Calculated properties

Crystal, Symmetry, Case, Theory, Remark, ΔE_sub [eV]
SnTiO3, P-1, "Ga substituting for Ti, 1 in 6", LDA, doubtful: it includes the strain energy of another functional's geometry, 4.88
ε-InSe, -, "substitutional Au impurity at the In site (site 2 of 2), 1 in 16", PBEsol, doubtful: it includes the strain energy of another functional's geometry, 1.67
MgCN2, "R-3m, rhombohedral", "substitutional Pt impurity at the Mg site, 1 in 16", rMS-RPBEl, doubtful: it includes the strain energy of another functional's geometry, 5.63
IrGe4, "P3_121, trigonal", "substitutional Zn impurity at the Ge site (site 2 of 3), 1 in 24", optB88-vdW, doubtful: it includes the strain energy of another functional's geometry, 0.42
Hf2Ni3Cu4, "C2/m, monoclinic", "substitutional Mn impurity at the Hf site, 1 in 8", PBEsol, -, 1.98
ZrMo2O8, "C2/m, monoclinic", "substitutional Ta impurity at the Zr site, 1 in 4", rVV10, doubtful: it relaxed to a cell whose proportions differ from the given one's by over 8%, 2.25
Zn3Sb2, "P-1, triclinic", "substitutional Te impurity at the Sb site (site 2 of 2), 1 in 12", PBEsol, -, 0.02
scheelite-type ScVO4, -, "substitutional Na impurity at the Sc site, 1 in 4", HSE06, -, 9.32
NbMoSi2C4, P3m1, "In substituting for Mo, 1 in 4", r²SCAN, -, 0.57
Ba2BiTaO6, "R-3, rhombohedral", "substitutional Y impurity at the Ba site, 1 in 6", HSE06, doubtful: it includes the strain energy of another functional's geometry, 0.35
Sc3AsTe, "P2_1/m, monoclinic", "substitutional Bi impurity at the Sc site (12-fold site), 1 in 18", HSE06, -, 0.53
InAl3PAs3, "Pmm2, orthorhombic", "substitutional Zn impurity at the Al site (site 3 of 3), 1 in 12", PET-OMAD-S (machine-learned potential), -, 0.92